Computed values

r²SCAN gives Co2NiIr3 in Cmmm, #65 a sizes of spin moments (with spin-orbit coupling, Ni) of 0.64 μB and a net spin moment (with spin-orbit coupling) of 0.94 μB per formula unit.
r2SCAN+U predicts that CsNpI4 in C2/c, #15 has a sizes of spin moments (with spin-orbit coupling, Np) of 3.71 μB and a net spin moment (with spin-orbit coupling) of 3.89 μB per formula unit.
r²SCAN predicts that UCu4Al8 in I4/mmm, #139 has a sizes of spin moments (with spin-orbit coupling, U) of 2.31 μB.
r2SCAN+rVV10 gives NpH3F9 in Cc, #9 a sizes of spin moments (with spin-orbit coupling, Np) of 0.90 μB and a net spin moment (with spin-orbit coupling) of 0.94 μB per formula unit.
r²SCAN gives FrCuF5 in Immm, #71 a sizes of spin moments (with spin-orbit coupling, Cu) of 0.36 μB.
r2SCAN+U+rVV10 gives CrSn3Br2Cl6 in C2/m a sizes of spin moments (with spin-orbit coupling, Cr) of 3.45 μB.
r²SCAN gives HfCrIn5 in P4/mmm, #123 a sizes of spin moments (with spin-orbit coupling, Cr) of 3.43 μB.
r²SCAN gives Pt2FeAl in I4/mmm a sizes of spin moments (with spin-orbit coupling, Pt) of 0.18 μB, a sizes of spin moments (with spin-orbit coupling, Fe) of 3.17 μB and a net spin moment (with spin-orbit coupling) of 3.40 μB per formula unit.